Computed values

Crystal & Space group & Method & Incompressibility [GPa] \\
\hline
tetragonal Ce$_8$Cu$_2$O$_{20}$Pb & I4$_1$/a & r2SCAN & 157 \\
Be2B2PN5 & C2 & r2SCAN & 290 \\